Cu at the bcc Mo Σ3(110) twist grain boundary, energetically preferred site, 0.84 nm² of boundary area per solute atom | r²SCAN | nearest Mo neighbor distance of the Cu solute 2.67 angstrom | Bader partial charge of the Cu impurity atom -0.41 e | Voronoi volume of the Cu solute 15.6 Å3